Calculated properties

Compound, Space group, Case, Method, Remark, Result
rhombohedral Pt₄Cu, "R3̄m, #166", "(101̄1) surface, film thickness 7.1 Å", PBEsol, -, work function 5.62 eV
triclinic Si₈Ge₃Sn₅, "P1, #1", "arsenic-for-tin substitution (next to 1 Ge and 3 Si), 1-in-10 replacement", r²SCAN, doubtful, substitution energy 0.47 eV
HfZrN2O, I4mm, "(100) surface, 8.0 Å film", MACE-MPA-0 (machine-learned potential), -, surface energy 1.11 J/m²
Sc2NbB6, P6/mmm, -, PBEsol, -, formation energy -0.97 eV per atom
tetragonal Ag₉Al₂Sn, "P4/mmm, #123", "neutral vacant silver site (site 1 of 4), vs. pure elements, 24 atoms/cell", PET-OMAD-S (machine-learned potential), -, formation energy 0.60 eV
monoclinic NbCrTe₅, "P2₁/m, #11", -, TM, doubtful: it includes the strain energy of another functional's geometry, formation energy -0.37 eV per atom
tetragonal CsCaHF₂, "P4/mmm, #123", -, HSE06, -, bulk modulus 39 GPa
TiV3Ru2Si4, Amm2, -, r²SCAN, -, calculated band gap 0.00 eV